Computed values

Within r2SCAN, interstitial F next to interstitial H in monoclinic HfO2 (space group P21/c) (net spin 0 μB at charge 0 and 1 μB at charge -1) (remark: one charge is never the lowest (negative U); one charge would lose its carrier to a band; such energies were too low in their lab check) is found to have a vertical photoionisation energy for electron release from charge state -1 of 0.59 eV.